Computed values

* Cu₇Al₃ (C2/m, monoclinic), (100) surface, 19.2 Å film: r2SCAN+D4 electronic DOS in a window of about ±0.2 eV centered on the Fermi energy 0.286 states/eV per atom
* CaRhPtGa2 (P4/nmm), (100) surface, 4.2 Å film: PBEsol surface energy γ 1.31 J m-2
* BaTiO3 (C2/m), (001) surface, 12.1 Å film: GAM computed Eg^dir 3.515 eV; vs lab value: bulk BaTiO3 (P4mm): smallest direct gap = 3.05 eV (298 K, optical absorption)
* Ca₂MnAlO₅ (Ima2, orthorhombic), Cl atom occupying an O lattice site (next to 2 Al), 1 in 20: PBEsol+DMFT maximum PM-phase persistent d-shell moment 4.286 μ_B, largest equal-time local magnetic moment of any d shell 4.364 μ_B
* BaOsTeO6 (P312), neutral O vacancy, 27-atom cell: PBEsol net magnetic moment of the simulation cell (spin only) 4.002 μ_B, largest on-site spin moment 1.381 μ_B
* W₆IrCo (Pm-3, cubic), In atom occupying an Ir lattice site, 1 in 4: PBEsol electronic DOS in a window of about ±0.4 eV centered on the Fermi energy 1.005 states/eV per atom, net magnetic moment of the simulation cell (spin only) 0.000 μ_B, largest on-site spin moment 0.000 μ_B
* ordered In₀.₂₅Ga₀.₂₅Al₀.₅N (I-42m, tetragonal), neutral Al vacancy, 32-atom cell: r2SCAN avg. 1NN radial relaxation around the defect (+ outward, − inward) 0.397 Å, greatest distance moved by any host atom 0.398 Å
* Mo₄Co₃NiGe₄ (Pm, monoclinic): PET-OMat-S (machine-learned potential) G_VRH 89.31 GPa, Hill-averaged Young's modulus 234.6 GPa, largest normal-mode wavenumber at the simulation cell's Brillouin-zone center 308.4 1/cm, mixing enthalpy with respect to Pnma MoCoGe and Pnma MoNiGe 0.717 meV atom⁻¹, Poisson's ratio from the Hill-averaged bulk and shear moduli 0.313, longitudinal wave velocity of the polycrystalline aggregate 5.935 km/s
* Cr2Co5Ni (I4/mmm): r2SCAN (remark: doubtful: the cells may be in different spin or electronic states, so their differences needn't come from the stated change) net magnetization 1.70 μ_B/atom
* Na₅H₄F (C2/m, monoclinic): PBEsol ΔEf -0.71 eV per atom
* PbTi₃O₇ (P2₁/m, monoclinic), Sn atom occupying a Pb lattice site, 1 in 4: HSE06 computed maximum bandgap in the neighbourhood of the Fermi energy 2.696 eV, computed highest occupied to lowest unoccupied eigenvalue gap 2.696 eV
* GaAl3Sb4 (Cc), Si substituting for Al (site 1 of 3), 1 in 12: r2SCAN a-axis length 8.807 Å, lattice parameter b 17.39 Å, unit-cell edge length c 7.537 Å, average nearest-neighbor distance at the 4-coordinate dopant site 2.651 Å, per-atom volume change ΔV/V0 -0.091 %
* Ba₃Sr₃AgZn₂ (P31m, trigonal), neutral interstitial B, 27-atom cell: PBEsol electronic DOS in a window of about ±0.4 eV centered on the Fermi energy 1.095 states/eV per atom
* TlInF₃ (C2/m, monoclinic), (010) surface, 8.7 Å film: r2SCAN mean nearest-neighbour distance 2.184 Å, distance between the top and bottom atomic planes of the slab 6.968 Å, shortest interatomic distance 2.080 Å
* ordered WS₀.₅Te₁.₅ (Pm, monoclinic), isolated sheet, 1 layer: r2SCAN+D3(BJ) mean nearest-neighbour distance 2.592 Å, geometric thickness (center to center of the outermost atoms) 3.794 Å, a-axis length 3.389 Å, lattice parameter b 6.234 Å
* ordered Sn₀.₄Si₀.₆ (I-4m2, tetragonal), neutral Sn-on-Si antisite defect (site 1 of 3), 30-atom cell: r2SCAN avg. 1NN radial relaxation around the defect (+ outward, − inward) 0.167 Å, greatest distance moved by any host atom 0.178 Å